Computed values

crystal  symmetry  system  theory  remark  result
amorphous-phase Ni₄₅Al₃₀O₂₅  -  melt-quench amorphous model, starting magnetic order ferromagnetic  DFT-PBEsol  its elements have begun to separate, so it may depend on the cell's size; a learned potential made the glass  typical nearest O–O distance 2.51 Å; typical distance from O to its nearest Al neighbor 1.78 Å; typical distance from O to its nearest Ni neighbor 3.07 Å; typical nearest Al–Al distance 2.81 Å; typical distance from Al to its nearest Ni neighbor 2.40 Å; typical nearest Ni–Ni distance 2.33 Å
ZrSi₂ (zirconium disilicide)  Cmcm, #63  randomly distributed O interstitials, c = 5.9/100 per lattice site  DFT-PBEsol  -  typical nearest-neighbour O–O separation 3.76 Å; typical nearest-neighbor distance from O to Zr 2.11 Å; typical nearest-neighbor distance from O to Si 1.66 Å; typical nearest-neighbour Zr–Zr separation 3.60 Å; typical nearest-neighbor distance from Zr to Si 2.69 Å; typical nearest-neighbour Si–Si separation 2.41 Å